First-principles data

LDA on r²SCAN+rVV10 geometries run on T-phase (P42/nmc) HfO₂ (101) film with 5 layers of metal ions and vacuum on both sides, indexed on a 3.6 × 3.6 × 5.2 Å cell, with 3 H2O taken up on each face per 45 Å² cell (remark: the same calculation in r2SCAN+rVV10 missed its lab check; the bare film is only metastable; it may have no barrier to the lower form; only metastable) finished: energy of adsorption on the initially bare film, per H₂O (negative when energetically favoured) = -1.578 eV
r²SCAN on r²SCAN+rVV10 geometries run on a free-standing (100) film of 6 cation layers cut from antipolar orthorhombic (Pbca) ZrO2, indexed on a 10.1 × 5.3 × 5.1 Å cell, with 2 × (O replaced by NH) on each face per 27 Å² cell (remark: not checked against measurements; the bare film is only metastable) finished: energy per O-to-NH exchange on the clean film by reaction with NH₃ and loss of H₂O (products minus reactants) = 0.953 eV